HSE06@PBE gives the Ruddlesden-Popper Ba₂SnO₄ (001) surface (19.9 Å film) a calculated smallest direct gap of 4.053 eV.

PBEsol predicts that the ScAlN₂ (112̄0) surface (P3m1, #156) (8.3 Å film) has a calculated smallest direct gap of 2.247 eV.

HSE03 predicts that Ga₃PAs₂ (Imm2, #44) has a calculated smallest direct gap of 1.676 eV.

PBE predicts that the ZnGeN₂ (112̄0) surface (P3m1, #156) (7.9 Å film) has a calculated smallest direct gap of 0.177 eV. When bulk ZnGeN2 (Pna21) is measured, the band gap is 3.3 eV (approximate value).